With r2SCAN+rVV10, we obtain for VNb2TaTe8 [R3m] an unscreened plasma frequency of 1.70 eV, an rms Fermi velocity ⟨v_F²⟩^(1/2) of 2.73 ×10⁵ m/s, a product of resistivity and mean free path of 51.9 ×10⁻¹⁶ Ω m², a minimum plasma energy ħω_p of 1.11 eV, a largest principal plasma frequency of 1.93 eV and a best-axis ρλ of 38.5 ×10⁻¹⁶ Ω m².
With DFT (r2SCAN), we obtain for In5Ir2Sr [Immm] an unscreened plasma frequency of 4.14 eV, an rms Fermi velocity ⟨v_F²⟩^(1/2) of 5.76 ×10⁵ m/s, a product of resistivity and mean free path of 17.3 ×10⁻¹⁶ Ω m², a minimum plasma energy ħω_p of 3.77 eV, a largest principal plasma frequency of 4.74 eV and a best-axis ρλ of 13.7 ×10⁻¹⁶ Ω m².
Calculations on TiCu3Se4 [P-43m] with DFT (r2SCAN) yield an unscreened plasma frequency of 2.13 eV, an rms Fermi velocity ⟨v_F²⟩^(1/2) of 1.83 ×10⁵ m/s and a product of resistivity and mean free path of 21.2 ×10⁻¹⁶ Ω m².
With DFT (r2SCAN), we obtain for Sn2AgRhLa [P4/nmm] an unscreened plasma frequency of 4.44 eV, an rms Fermi velocity ⟨v_F²⟩^(1/2) of 6.21 ×10⁵ m/s, a product of resistivity and mean free path of 16.2 ×10⁻¹⁶ Ω m², a minimum plasma energy ħω_p of 3.31 eV, a largest principal plasma frequency of 4.90 eV and a best-axis ρλ of 13.4 ×10⁻¹⁶ Ω m².
Calculations on Al3La2 [Fdd2] with DFT (r2SCAN) yield an unscreened plasma frequency of 2.11 eV, an rms Fermi velocity ⟨v_F²⟩^(1/2) of 2.21 ×10⁵ m/s, a product of resistivity and mean free path of 27.2 ×10⁻¹⁶ Ω m², a minimum plasma energy ħω_p of 1.61 eV, a largest principal plasma frequency of 2.51 eV and a best-axis ρλ of 19.3 ×10⁻¹⁶ Ω m².
Calculations on Ti3NTe [Cmcm] with DFT (r2SCAN) yield an unscreened plasma frequency of 2.63 eV, an rms Fermi velocity ⟨v_F²⟩^(1/2) of 2.27 ×10⁵ m/s, a product of resistivity and mean free path of 17.6 ×10⁻¹⁶ Ω m², a minimum plasma energy ħω_p of 1.72 eV, a largest principal plasma frequency of 3.08 eV and a best-axis ρλ of 12.7 ×10⁻¹⁶ Ω m².
Calculations on Pt2RhLa2Ca2 [C2/m] with DFT (r2SCAN) yield an unscreened plasma frequency of 3.15 eV, an rms Fermi velocity ⟨v_F²⟩^(1/2) of 4.17 ×10⁵ m/s, a product of resistivity and mean free path of 22.3 ×10⁻¹⁶ Ω m², a minimum plasma energy ħω_p of 2.96 eV, a largest principal plasma frequency of 3.47 eV and a best-axis ρλ of 18.5 ×10⁻¹⁶ Ω m².
With DFT (r2SCAN), we obtain for ZnZrSc2 [P4mm] an unscreened plasma frequency of 1.82 eV, an rms Fermi velocity ⟨v_F²⟩^(1/2) of 1.79 ×10⁵ m/s, a product of resistivity and mean free path of 32.0 ×10⁻¹⁶ Ω m², a minimum plasma energy ħω_p of 0.72 eV, a largest principal plasma frequency of 2.17 eV and a best-axis ρλ of 23.2 ×10⁻¹⁶ Ω m².
Calculations on GaCu2Sc3 [P-3m1] with DFT (r2SCAN) yield an unscreened plasma frequency of 3.69 eV, an rms Fermi velocity ⟨v_F²⟩^(1/2) of 3.66 ×10⁵ m/s, a product of resistivity and mean free path of 14.0 ×10⁻¹⁶ Ω m², a minimum plasma energy ħω_p of 3.55 eV, a largest principal plasma frequency of 3.76 eV and a best-axis ρλ of 13.6 ×10⁻¹⁶ Ω m².
Calculations on GaCu3Te4 [R3m] with r2SCAN+rVV10 yield an unscreened plasma frequency of 3.46 eV, an rms Fermi velocity ⟨v_F²⟩^(1/2) of 4.68 ×10⁵ m/s, a product of resistivity and mean free path of 20.0 ×10⁻¹⁶ Ω m², a minimum plasma energy ħω_p of 2.73 eV, a largest principal plasma frequency of 3.78 eV and a best-axis ρλ of 16.9 ×10⁻¹⁶ Ω m².
With DFT (r2SCAN), we obtain for Cr3FeNi12 [P4/mmm] an unscreened plasma frequency of 3.50 eV, an rms Fermi velocity ⟨v_F²⟩^(1/2) of 2.17 ×10⁵ m/s, a product of resistivity and mean free path of 10.5 ×10⁻¹⁶ Ω m², a minimum plasma energy ħω_p of 3.09 eV, a largest principal plasma frequency of 3.69 eV and a best-axis ρλ of 9.25 ×10⁻¹⁶ Ω m².
With DFT (r2SCAN), we obtain for MoGeAs [C2/m] an unscreened plasma frequency of 1.11 eV, an rms Fermi velocity ⟨v_F²⟩^(1/2) of 2.72 ×10⁵ m/s, a product of resistivity and mean free path of 119 ×10⁻¹⁶ Ω m², a minimum plasma energy ħω_p of 0.86 eV, a largest principal plasma frequency of 1.36 eV and a best-axis ρλ of 84.0 ×10⁻¹⁶ Ω m².
With DFT (r2SCAN), we obtain for AlCu2Zr3 [P4/mmm] an unscreened plasma frequency of 3.26 eV, an rms Fermi velocity ⟨v_F²⟩^(1/2) of 3.49 ×10⁵ m/s, a product of resistivity and mean free path of 18.7 ×10⁻¹⁶ Ω m², a minimum plasma energy ħω_p of 3.16 eV, a largest principal plasma frequency of 3.46 eV and a best-axis ρλ of 16.7 ×10⁻¹⁶ Ω m².
Calculations on MnWSrP2 [I-4m2] with DFT (r2SCAN) yield an unscreened plasma frequency of 3.15 eV, an rms Fermi velocity ⟨v_F²⟩^(1/2) of 3.68 ×10⁵ m/s, a product of resistivity and mean free path of 19.5 ×10⁻¹⁶ Ω m², a minimum plasma energy ħω_p of 2.11 eV, a largest principal plasma frequency of 3.56 eV and a best-axis ρλ of 16.1 ×10⁻¹⁶ Ω m².
With DFT (r2SCAN), we obtain for PuMg2Ba3O9 [P-3m1] an unscreened plasma frequency of 1.07 eV, an rms Fermi velocity ⟨v_F²⟩^(1/2) of 2.11 ×10⁵ m/s, a product of resistivity and mean free path of 95.8 ×10⁻¹⁶ Ω m², a minimum plasma energy ħω_p of 0.08 eV, a largest principal plasma frequency of 1.31 eV and a best-axis ρλ of 64.0 ×10⁻¹⁶ Ω m².
With DFT (r2SCAN), we obtain for AgPd12Fe3 [P4/mmm] an unscreened plasma frequency of 5.30 eV, an rms Fermi velocity ⟨v_F²⟩^(1/2) of 4.90 ×10⁵ m/s, a product of resistivity and mean free path of 11.6 ×10⁻¹⁶ Ω m², a minimum plasma energy ħω_p of 5.14 eV, a largest principal plasma frequency of 5.37 eV and a best-axis ρλ of 10.6 ×10⁻¹⁶ Ω m².